| formula | symmetry | case | theory | remark | result |
|---|---|---|---|---|---|
| W₂Mo₂CrC₅ | Amm2, No. 38 | O at the C position (site 4 of 5), 1 of 25 replaced | HSE | - | DOS within ~0.4 eV of EF 0.125 states/eV per atom |
| Y3NbRu4 | P4/mmm | (110) surface, 11.6 Å film | HISS | - | DOS within ~0.2 eV of EF 0.413 states/eV per atom |
| Sc2ZnSnN4 | Pm | neutral Sn vacancy, 32-atom cell | r2SCAN+D3(BJ) | - | largest on-site spin moment 0.663 μB |
| HfNbTi₃C₅ | R3m, No. 160 | Ta at the Ti position (site 3 of 3), 1 of 12 replaced | PET-OMat-S (machine-learned potential) | - | substitution energy E_sub 0.09 eV |
| TiCoSi | P6̄2m, No. 189 | Ta at the Ti position, 1 of 9 replaced | GGA-PBEsol | - | substitution energy E_sub 0.48 eV |
| NbMo₅CN₅ | Pm, No. 6 | - | GGA-PBEsol | - | E_form -0.62 eV atom⁻¹ |
| Ni3B | P1 | - | GGA-PBEsol | - | unit cell dimension a 4.137 Å; unit cell dimension b 6.251 Å; length of lattice vector c 6.251 Å |
| Zr₇C₃N₄ | Cm, No. 8 | Si at the C position (site 2 of 3), 1 of 9 replaced | HSE | - | substitution energy E_sub 3.61 eV |
| BaAg2Sn2 | I4/mmm | (100) surface, 4.8 Å film | MS-B86bl | - | DOS within ~0.2 eV of EF 0.807 states/eV per atom |
| Sr₆MgAg(100) | I4/mmm, No. 139 | t_film = 14.3 Å | SOGGA | - | electron work function 2.66 eV |
| Li₆UO₆(101̄1) | R3̄m, No. 166 | t_film = 15.5 Å | GGA-PBEsol | - | CBM depth below vacuum 2.55 eV |
| HfTiW₂As₄ | Cm, No. 8 | - | PET-OMAD-S (machine-learned potential) | - | shear modulus (VRH average) 81.21 GPa; isotropic Young's modulus in the Voigt–Reuss–Hill (VRH) scheme 205.8 GPa; highest phonon frequency at q = 0 for the cell used in the calculation 307.2 1/cm; mixing energy relative to TiWAs₂ and HfWAs₂ in the Pmc21 structure 10.07 meV per atom; Poisson's ratio (Hill) 0.267; aggregate compressional wave velocity VP 4.841 km s⁻¹ |
| GeSe₂ | I4̄2d, No. 122 | Li at the Ge position, 1 of 10 replaced | r2SCAN+rVV10 | - | total spin magnetic moment of the cell 3 μB; largest on-site spin moment 0.308 μB |
| TaIrSi | Pnma | (110) surface, 6.5 Å film | HSE | - | electron work function 4.53 eV |
| Au₂AgAlTe₄ | I4̄2m, No. 121 | neutral vacancy on the Ag sublattice, calculated in a cell of 32 atoms | GGA-PBEsol | - | DOS within ~0.4 eV of EF 0.562 states/eV per atom |
| Pb₄CdS₅(001) | I4/m, No. 87 | t_film = 8.8 Å | r2SCAN+rVV10 | - | CBM depth below vacuum 3.30 eV |
| SnGe₅SSe₅ | Pm, No. 6 | - | HSE | - | calculated VBM–CBM gap 0.44 eV |
| YAu₂Ga₂ | I4/mmm, No. 139 | neutral Au self-interstitial, calculated in a cell of 25 atoms | HSE | - | DOS within ~0.4 eV of EF 0.329 states/eV per atom |
| CsCl-type TiRu | - | Al at the Ru position, 1 of 16 replaced | r²SCAN | - | DOS within ~0.4 eV of EF 0.307 states/eV per atom |
| CdHg₄ZnS₆(010) | Cm, No. 8 | t_film = 18.4 Å | r2SCAN+SOC | - | CBM depth below vacuum 5.09 eV |
| Zn₆S₅Se | Pm, No. 6 | neutral S self-interstitial, calculated in a cell of 24 atoms | LDA | - | calculated widest band gap in the vicinity of the Fermi level 0.970 eV; calculated energy of the lowest unoccupied state relative to the highest occupied state 0.970 eV |
| La₃Ga₃Al | P1̄, No. 2 | neutral vacancy on the Ga sublattice (next to 2 Ga), 28-atom host supercell, chemical potentials taken from the elemental phases | PET-OMat-S (machine-learned potential) | - | formation enthalpy 1.93 eV |
| BSe | Fmm2, No. 42 | 2D sheet, 3-layer-thick film | HISS | - | IP 6.23 eV |
| AtBr₃ | Cmc2₁, No. 36 | - | HSE06+D3(BJ) | doubtful: it relaxed to a cell whose proportions differ from the given one's by over 8% | E_form -0.43 eV atom⁻¹ |